baddeleyite (zirconia), substitutional titanium on the zirconium site next to an oxygen vacancy, charge 0, spin 1, on the O site with 3 Zr at a mean 2.09 Å, about C1 symmetry, nucleus: Zr with 6 O at 2.04 to 2.16 Å, 4.14 Å from the atom with the most spin by PBEsol on HSE06 geometries (remark: not checked against measurements) -> quadrupole interaction constant eQV_zz/h for zirconium-91 -65.5 MHz